Computed values

We ran PBE0-D3(BJ)/SMD//B3LYP-D4 on the reaction Br2 + SiH2(SiH3)2 → HBr + SiHBr(SiH3)2 in aqueous solution (undissociated solutes at 1 mol L⁻¹ in pure water, no explicit solvent molecules) (remark: checked against only a few measurements) and found that its Gibbs energy of reaction at 25 °C is -188.4 kJ/mol. When polar o-Hf0.5Zr0.5O2 with 6.25% of the cations replaced by Sc and 1.56% of the O sites left vacant as compensation ((111) epitaxial film, +3% biaxial strain, alloy modeled by one Hf15Zr15Sc2O63 SQS) is calculated with HSE06 on r2SCAN+rVV10 geometries (remark: not checked against measurements), the calculated band gap (counting any defect levels) is 5.11 eV. When a Si atom (bonded to 2 H and 2 Cl, and to Ti and 2 Si of the surface) of intact adsorbed SiH2Cl2 on bare, unpassivated (001) surface of the C54 polymorph of TiSi2 (surface coverage 0.64 nm⁻²) is calculated with RPBE ΔSCF on r2SCAN+rVV10 geometries (remark: its lab check passed, but had no case like this; the thin slab distorts; the surface is metastable, as it has a lower form; at best metastable, as a reacted form is lower), the core-level Si 2p3/2 binding energy (from the Fermi level, calibrated to one measured line) is 100.98 eV and the core-level Si 2p3/2 binding-energy shift (relative to the substrate's own line) is 1.90 eV. We ran DD-PBE0 on r2SCAN geometries on an extra Ga atom in H-free amorphous silicon oxycarbide with 9% C (charge state +3, EF at midgap, averaged over the lowest-energy site of each cell) (remark: not checked against measurements; the glass is a bond-switching model) and found that its solution energy (against a free Ga atom) is 2.54 eV. When interstitial H atom in the vicinity of the a-Al2O3/a-InGa3Zn2O8 interface (host a-InGa3Zn2O8, depth from interface 2: 1.4 Å, bonded neighbors: 1 O at q = +1, 2 Ga at q = -1) is calculated with DFT (r2SCAN) (remark: one site in one model; a metastable level in HSE06; the glass itself may hold the carrier; the same calculation in HSE06 missed its lab check), the transition level above valence band of amorphous InGa3Zn2O8 (0/-1) is 1.09 eV. When gaseous PtBr4 is calculated with PBE0-D3(BJ) (remark: a ground state's spin is unsure), the Pt-Br distance (centre to ligand) is 2.366 Å, the intrinsic atomic orbital charge on the central Pt is 0.77 e and the Bader charge on the central Pt is 0.63 e. When the reaction Al(C2H5)2* + TiCpCl3* → Al(C2H5)2Cl* + TiCpCl2* on Al-terminated Al3Ti(110) is calculated with harmonic transition-state theory on rev-vdW-DF2 (remark: this method missed its lab check on barriers), the log10 of the backward rate constant in s⁻¹ (300 °C, per site at unit coverages) is 5.1. We ran RPBE//r2SCAN+rVV10 on the etch step (*Si)2(*SiCl)SiCl + HF(g) → (*Si)2(*SiCl)SiF + HCl(g) (HF replacing Cl) on Si(100)-(2×1), with one Cl on each dimer atom (1.18 nm² cell) (remark: r2SCAN+rVV10 missed its lab check on barriers) and found that its activation barrier (from the adsorbed state) is 1.23 eV, its transition-state energy (relative to the separated reactants) is 1.25 eV and its reverse barrier (from the adsorbed products) is 1.53 eV. We ran r2SCAN ΔSCF on r2SCAN+rVV10 geometries on an F atom (bonded to Hf, and to Mo of the surface; one of 2 alike) of intact adsorbed HfF4 on Mo(110) surface with a 1/2 ML (2×1) oxygen overlayer in threefold sites (surface coverage 0.89 nm⁻²) (remark: not checked against measurements) and found that its core-level F 1s binding-energy shift (relative to F bonded to Hf in gaseous HfF4, after adding the adsorbate-free surface's work function) is -2.91 eV, its initial-state part of the F 1s shift (relative to F bonded to Hf in gaseous HfF4, after adding the adsorbate-free surface's work function) is -0.14 eV and its final-state (screening) part of the F 1s shift (relative to F bonded to Hf in gaseous HfF4, after adding the adsorbate-free surface's work function) is -2.77 eV. When the etch step (*O)Si(OH)3 + H2O(g) → *OH + Si(OH)4(g) (H2O breaking the last Si-O back bond, with a neighbouring group of the surface as the proton's relay; once the site has reacted with 2 H2O) on amorphous SiO2 with a surface OH concentration of 4.1 × 10¹⁴ cm⁻² (surface Si with pre-reaction bonds to O of 1.61, 1.61, 1.63 and 1.65 Å, of which the 1.63 Å one breaks, lateral cell area 1.45 nm²) is calculated with r2SCAN+rVV10 (remark: one patch of a glass that a learned potential made; one site of one small amorphous model; the surface is metastable, as it has a lower form), the length of the new O-H bond in the product (shorter of two) is 0.96 Å and the length of the new O-H bond in the product (longer of two) is 0.97 Å. We ran HSE06 on r2SCAN geometries on vacancy-assisted Co migration in dititanium nitride in P4_2/mnm, No. 136 (substitutional on the Ti site, paired with V_Ti) (remark: not checked against measurements; a hybrid on so coarse a k-mesh is unreliable in a metal; activation energies built on it missed their lab check) and found that its migration barrier (in all three dimensions) is 2.32 eV. We ran optB88-vdW//rev-vdW-DF2 on cyclo[C(CH2CH3)(O)CHCHCHCH](ad) → C5H4Et(ad) + O(ad) on nickel (111) (remark: the same calculation in rev-vdW-DF2 missed its lab check) and found that its activation barrier from the adsorbed reactant is 0.32 eV.